First-principles data

Within PBEsol on r2SCAN+rVV10 geometries, a short-circuited Al(111)/wurtzite Al₀.₆₇Sc₀.₃₃N(0001)/Al(111) capacitor (single-domain film of 6 cation layers, minority cations ordered in zigzag chains, sharp interfaces, fcc Al electrodes strained to the film lattice) (remark: the same calculation in HSE06 missed its lab check; the film is so thin that its interfaces distort its middle; an electrode reconstructed) is found to have a conduction-band offset from the electrode Fermi level (P away from the interface) of 0.69 eV, an n-type SBH (polarization into the interface) of 0.86 eV, a hole Schottky barrier height with polarization pointing away from the interface of 2.09 eV and a Φ_p (P pointing toward the interface) of 1.92 eV.
An O atom (bonded to 1 In and 2 Ga; 2.76 Å from the defect) at interstitial H (charge +1; as a hydroxyl; nearest metals Ga at 2.4 Å, In at 2.5 Å, Ga at 2.6 Å, In at 2.7 Å and Ga at 2.8 Å) in amorphous InGaO_x (In/Ga = 1/2) was studied in r2SCAN (remark: such values missed their lab check; a learned potential made the glass), where its C_Q(¹⁷O) equals 4.03 MHz and its EFG tensor asymmetry equals 0.84.